First-principles data

hybrid DFT (HSE06) gives ramsdellite-type titanium dioxide a net magnetic moment μ of 0.0 μ_B/atom.

DFT (r2SCAN) gives BaMo6O12 (R-3) a net magnetic moment μ of 0.0 μ_B/atom.

DFT (r2SCAN) gives lithium monosilicide (I4$_1$/a) a net magnetic moment μ of 0.0 μ_B/atom.

r²SCAN+D4 predicts that pilsenite (Bi$_4$Te$_3$) has a net magnetic moment μ of 0.0 μ_B/atom.

r²SCAN+rVV10 predicts that Tl$_4$BaTe$_3$ (P4/ncc) has a net magnetic moment μ of 0.0 μ_B/atom.

DFT (r2SCAN) predicts that phenakite-type Be$_2$GeO$_4$ has a net magnetic moment μ of 0.0 μ_B/atom.

DFT (r2SCAN) predicts that Gd$_3$PtP$_3$ (P6$_3$/mmc) (remark: the magnetic order is undecided) has a net magnetic moment μ of 3.0 μ_B/atom.

HSE06+D3 predicts that Sn(BF4)2 (I4/m) has a net magnetic moment μ of 0.0 μ_B/atom.

DFT (r2SCAN) gives Fe$_4$CoRh (P3m1) a net magnetic moment μ of 2.4 μ_B/atom.

hybrid DFT (HSE06) predicts that CuGaSi$_2$P$_4$ (I$\bar{4}$) has a net magnetic moment μ of 0.0 μ_B/atom.

DFT (r2SCAN) gives BiVO4 (I-42m) a net magnetic moment μ of 0.0 μ_B/atom.

DFT (r2SCAN) gives Ti$_3$TaO$_8$ (P$\bar{4}$m2) (remark: the magnetic order is undecided) a net magnetic moment μ of 0.0 μ_B/atom.

HSE06+D3 predicts that Ag$_2$ZnGeTe$_4$ (I$\bar{4}$) has a net magnetic moment μ of 0.0 μ_B/atom.

DFT (r2SCAN) gives HgSnAs2 (I-42d) a net magnetic moment μ of 0.0 μ_B/atom.

r²SCAN+rVV10 gives MoB$_2$S$_4$ (P3m1) a net magnetic moment μ of 0.0 μ_B/atom.

DFT (r2SCAN) gives RuBeGe (P4/nmm) a net magnetic moment μ of 0.0 μ_B/atom.

DFT (r2SCAN) predicts that CdPtS$_3$ (R$\bar{3}$) has a net magnetic moment μ of 0.0 μ_B/atom.

DFT (r2SCAN) predicts that CuPdO$_2$ (Pmmm) has a net magnetic moment μ of 0.0 μ_B/atom.

DFT (r2SCAN) gives CoGaAl$_2$ (Cmcm) a net magnetic moment μ of 0.0 μ_B/atom.

DFT (r2SCAN) gives Y$_8$Ir$_{13}$Cu$_3$ (R$\bar{3}$m) a net magnetic moment μ of 0.0 μ_B/atom.

DFT (r2SCAN) predicts that Hf$_{31}$C$_{16}$N$_{16}$ (R3m) has a net magnetic moment μ of 0.0 μ_B/atom.

DFT (r2SCAN) predicts that SrTm$_5$MgS$_8$ (Immm) (remark: 4f moments left out) has a net magnetic moment μ of 0.0 μ_B/atom.

r²SCAN+rVV10 predicts that Ca2TeIBr (R3m) has a net magnetic moment μ of 0.0 μ_B/atom.

DFT (r2SCAN) predicts that ScIrAl (Cmcm) has a net magnetic moment μ of 0.0 μ_B/atom.

DFT (r2SCAN) gives Li$_2$Rh$_3$Si$_5$ (Ibam) a net magnetic moment μ of 0.0 μ_B/atom.

r²SCAN+rVV10 predicts that RbBaSb (P63/mmc) has a net magnetic moment μ of 0.0 μ_B/atom.

DFT (r2SCAN) predicts that Ti$_5$Sn$_2$H$_8$ (Cmmm) has a net magnetic moment μ of 0.0 μ_B/atom.

hybrid DFT (HSE06) gives SrCdSn$_2$O$_6$ (R3) a net magnetic moment μ of 0.0 μ_B/atom.

r²SCAN+D3 predicts that Te$_2$Se (C2) has a net magnetic moment μ of 0.0 μ_B/atom.

DFT (r2SCAN) gives CaDy$_{16}$ZrSe$_9$S$_{18}$ (P1) (remark: 4f moments left out) a net magnetic moment μ of 0.0 μ_B/atom.

DFT (r2SCAN) predicts that OsCuAl3 (P3m1) has a net magnetic moment μ of 0.0 μ_B/atom.

DFT (r2SCAN) gives niobium trifluoride (Pm$\bar{3}$m) a net magnetic moment μ of 0.5 μ_B/atom.